Calculations on Ti2WAl [P4/mmm] with HSE06 yield a near-Fermi-level density of states (DOS, window half-width ≈ 0.2 eV) of 0.402 states/eV per atom and a Fermi-surface average of vF of 5.207 10⁵ m/s.
Calculations on HfIr3 [Pm-3m] (+0.75% shear strain between [001] and [110]) with LDA yield a near-Fermi-level density of states (DOS, window half-width ≈ 0.2 eV) of 0.716 states/eV per atom and a Fermi-surface average of vF of 4.967 10⁵ m/s.